DFT results

compound, system, method, remark, segregation energy from the same sort of site in bulk CuAl2 (negative if bound) at the most stable site [eV]
N at an interstitial site of the (101)[010] STGB in θ-CuAl2, segregant areal density 1.08 nm^-2, DFT-r2SCAN, not checked against measurements; a lower structure of the clean boundary exists, -0.52